First-principles data

Q: What does r2SCAN with HSE06 band edges give for Zn on Li's site in LiH (Fm-3m) (in the growth that favours it most) (remark: further charges may be stable)?
A: The formation energy at the VBM for charge state +1 is -0.99 eV and the formation energy at the VBM for charge state -1 is 6.87 eV.

Q: What does r2SCAN with HSE06 band edges give for As on the Si site in X2-Lu2SiO5?
A: The (+1/-1) charge transition level above the VBM is 4.00 eV, the (+1/-1) charge transition level below the CBM is 2.26 eV, the (-1/-3) charge transition level above the VBM is 5.34 eV and the (-1/-3) charge transition level below the CBM is 0.91 eV.